Calculated properties

Task: estimate the DFT-LDA result for BaAu<sub>4</sub>ZnIn (#119).
Answer: E<sub>f</sub> -0.42 eV atom⁻¹

Task: estimate the AM05 result for AgCu<sub>7</sub> (#123).
Answer: E<sub>f</sub> 0.04 eV atom⁻¹